{"compound": "RuPtNi2Si2Ge2", "space_group": "P1", "system": "2 + 2 superlattice", "method": "DFT-PBEsol", "cell volume per atom [Å³ per atom]": 14}
{"compound": "Pb2CSi", "space_group": "R3m, rhombohedral", "method": "optB88-vdW", "D(E) averaged from about 0.4 eV below to about 0.4 eV above EF [states/eV per atom]": 0.233}
{"compound": "Li6O2BrCl", "space_group": "P4/mmm, tetragonal", "system": "1 + 1 superlattice", "method": "DFT (LDA)", "remark": "doubtful: it includes the strain energy of another functional's geometry", "E_f [eV atom⁻¹]": -2.0}
{"compound": "CuRh", "space_group": "P-3m1", "system": "3 + 3 superlattice", "method": "DFT-PBEsol", "D(E) averaged from about 0.4 eV below to about 0.4 eV above EF [states/eV per atom]": 0.891, "direction-averaged Drude plasma frequency [eV]": 6.765, "Drude ħω_p (ab-plane component) [eV]": 7.015, "c-axis Drude plasma frequency [eV]": 6.237, "(ρλ)_avg over directions [10⁻¹⁶ Ω m²]": 5.933, "ρλ figure of merit for basal-plane transport [10⁻¹⁶ Ω m²]": 5.270}
{"compound": "Al2AsP", "space_group": "P3m1, trigonal", "system": "1 + 1 superlattice", "method": "DFT (LDA)", "hole eff. mass (directional harmonic avg.) [mₑ]": 0.319}
{"compound": "Zn2Cd2SeTe3", "space_group": "Pmm2, orthorhombic", "method": "DFT-PBE", "cell volume per atom [Å³ per atom]": 31}
{"compound": "SbAsFeGaO6", "space_group": "R3, rhombohedral", "system": "1 + 1 superlattice", "method": "DFT (LDA)", "remark": "not the ground state; doubtful", "hole eff. mass (directional harmonic avg.) [mₑ]": 1.792}
{"compound": "Sn2KCsP2", "space_group": "P3m1, trigonal", "system": "1 + 1 superlattice", "method": "DFT-PBEsol", "hole eff. mass (directional harmonic avg.) [mₑ]": 0.349}
{"compound": "InZr", "space_group": "Pnma, orthorhombic", "method": "DFT-PBEsol", "mass density [g/cm^3]": 7.579, "average nearest-neighbor distance ⟨dNN⟩ [angstrom]": 2.857, "cell parameter a [angstrom]": 7.631, "cell parameter along the b axis [angstrom]": 4.116, "c [angstrom]": 5.749, "mean separation ⟨d⟩ between zirconium and its 7 closest neighbors [angstrom]": 3.019}
{"compound": "scandium tantalate (ScTaO4)", "space_group": "Cmmm, orthorhombic", "method": "WC", "remark": "doubtful: it includes the strain energy of another functional's geometry", "E_f [eV atom⁻¹]": -3.2}
{"compound": "HgPbTe2", "system": "two-dimensional (2D) nanosheet, two layers, parallel, Te over Hg", "method": "DFT-HSE06", "remark": "doubtful: the k-mesh, or the interpolation on it, may be too coarse", "valence band maximum below the vacuum level [eV]": 5.2}
{"compound": "LiNaAs2Se4", "space_group": "Cm, monoclinic", "system": "1 + 1 superlattice", "method": "MS2", "remark": "doubtful: it includes the strain energy of another functional's geometry", "E_f [eV atom⁻¹]": -0.6}